Computed values

Within HSE06 + SOC, holes in rock-salt AlN is found to have a maximum S²σ/τ at 300 K of 23 ×10¹⁰ W/(m K² s), a maximum S²σ/τ at 600 K of 63 ×10¹⁰ W/(m K² s) and a maximum S²σ/τ at 900 K of 110 ×10¹⁰ W/(m K² s).